At the AM05 level, a neutral S-on-Ge antisite defect (site 1 of 4) in Ge4 S2 Sn1 Te3 (space group Cm) (vs. pure elements, 30 atoms/cell) shows an energy of formation of 1.36 eV. According to LDA, a neutral Sn monovacancy in Cs1 O3 Rb1 Sn2 (space group R-3m) (vs. pure elements, 28 atoms/cell) (remark: doubtful: it includes the strain energy of another functional's geometry) has an energy of formation of 4.50 eV. According to LDA, a neutral Sn monovacancy in Pb1 S2 Se1 Sn2 (space group P2_1) (vs. pure elements, 24 atoms/cell) (remark: doubtful: the cell, or its vacuum, may be too small for this result) has an energy of formation of 1.20 eV. According to HSE06, a neutral O interstitial defect in ordered Mg0.25Cd0.75Te (space group I-42m) (vs. pure elements, 40 atoms/cell) (remark: doubtful: it includes the strain energy of another functional's geometry) has an energy of formation of -0.77 eV. According to SOGGA, a neutral Mg-on-Ba antisite defect in Ag7 Ba2 Mg1 (space group P-4m2) (vs. pure elements, 30 atoms/cell) (remark: doubtful: it includes the strain energy of another functional's geometry) has an energy of formation of 1.78 eV. According to r²SCAN+SOC, a neutral W monovacancy (next to 2 Ge and 8 Si) in ordered WGe0.5Si1.5 (space group P2_1/m) (vs. pure elements, 24 atoms/cell) (remark: doubtful: it includes the strain energy of another functional's geometry) has an energy of formation of 2.80 eV. According to r²SCAN+rVV10, a neutral O monovacancy (4-fold site) in Co1 Cu1 Mg1 O4 (space group Imma) (vs. pure elements, 28 atoms/cell) (remark: doubtful: it includes the strain energy of another functional's geometry) has an energy of formation of 3.21 eV. According to HSE06, a neutral Sr monovacancy in Au6 Sr2 Zn3 (space group R-3c) (vs. pure elements, 44 atoms/cell) (remark: doubtful: it includes the strain energy of another functional's geometry) has an energy of formation of 3.20 eV. According to LDA, a neutral Bi monovacancy in Bi1 Sc1 Zr1 (space group I4/mmm) (vs. pure elements, 30 atoms/cell) has an energy of formation of 4.00 eV. According to PBEsol, a neutral Nb-on-Ni antisite defect in Nb1 Ni2 Si2 (space group I4/mmm) (vs. pure elements, 25 atoms/cell) has an energy of formation of 2.61 eV. According to BEEF-vdW, a neutral Cu interstitial in MnSb4Se7 (space group C2/m) (36-atom cell, from the pure elements) (remark: not the ground state; doubtful: it includes the strain energy of another functional's geometry) has an energy of formation of 0.91 eV. According to HSE06, a neutral Ga monovacancy (site 3 of 3) in ordered Ga0.375Al0.625Sb (space group R3m) (vs. pure elements, 48 atoms/cell) (remark: doubtful: it includes the strain energy of another functional's geometry) has an energy of formation of 3.18 eV. At the r²SCAN level, a neutral Si-on-Cu antisite defect (6-fold site) in Ca1 Cu6 Si2 (space group P4/mmm) (vs. pure elements, 36 atoms/cell) shows an energy of formation of 0.15 eV. According to WC, a neutral Sb-on-Au antisite defect (4-fold site) in Au3 Sb2 (space group P2_1/c) (30-atom host supercell, Sb-rich regime) (remark: doubtful: it includes the strain energy of another functional's geometry) has an energy of formation of 0.06 eV. According to r²SCAN, a neutral B monovacancy in Al2 As4 B1 In1 (space group R3m) (vs. pure elements, 32 atoms/cell) has an energy of formation of -0.46 eV. At the PET-MAD-S 1.6 (machine-learned potential) level, a neutral Te vacancy in BaGa2Se2Te2 (space group Cccm) (42-atom cell, from the pure elements) shows an energy of formation of 2.57 eV. At the PBEsol level, a neutral H interstitial in FeCoNi4 (space group Pmm2) (36-atom cell, from the pure elements) shows an energy of formation of -0.03 eV. According to r²SCAN, a neutral N interstitial defect in Fe1 Ga2 Ir4 Zn1 (space group P4/mmm) (vs. pure elements, 32 atoms/cell) has an energy of formation of 3.61 eV. At the PET-OMat-S+D3(BJ) (machine-learned potential) level, a neutral As monovacancy (site 1 of 2) in As2 B5 P2 Sb1 (space group R3m) (vs. pure elements, 30 atoms/cell) shows an energy of formation of 5.82 eV. According to HSE06, a neutral S-on-Mo antisite defect (next to 2 S, 2 Se and 2 Te) in Mo4 S1 Se3 Te4 (space group P1) (vs. pure elements, 24 atoms/cell) (remark: doubtful: it includes the strain energy of another functional's geometry) has an energy of formation of 4.93 eV. At the r²SCAN level, a neutral Mo-on-Ga antisite defect in C1 Ga1 Mn1 Mo1 (space group P6_3mc) (vs. pure elements, 32 atoms/cell) shows an energy of formation of 1.81 eV. At the BEEF-vdW level, a neutral Al-on-Cu antisite in CoCuAl2 (space group Fm-3m) (32-atom cell, from the pure elements) (remark: doubtful: it includes the strain energy of another functional's geometry) shows an energy of formation of 0.68 eV. According to r²SCAN, a neutral C interstitial defect in O12 Sr1 W4 (space group Im-3m) (vs. pure elements, 34 atoms/cell) (remark: doubtful: the cell's symmetry or starting geometry may have kept it from a lower structure) has an energy of formation of 9.28 eV. According to PET-MAD-S 1.6 (machine-learned potential), a neutral Sc-on-Ba antisite defect in Ba1 Pt2 Sc2 (space group I4/mmm) (vs. pure elements, 25 atoms/cell) has an energy of formation of 0.91 eV.